DFT results

hydroxylated β-Ga2O3(010) surface with 5.8 terminal and 5.8 bridging OH groups per nm², Mg atom (in C5H5Mg; bonded to 5 C, and to 3 O of the surface) of the adsorbed product of the step O-H* + MgCp2 → O-Mg(C5H5)* + CpH, coverage 0.73 per nm²; r2SCAN+rVV10 (remark: the product may have lower forms); distance from Mg to its nearest bonded C neighbour: 2.37 angstrom; maximum bond distance r_max(Mg–C): 2.46 angstrom; min. Mg-O bond length (to surface): 1.98 angstrom; maximum bond length r_max(Mg–O_surf): 2.10 angstrom; vertical distance above the highest heavy atom of the adsorbate-free surface: 0.1 angstrom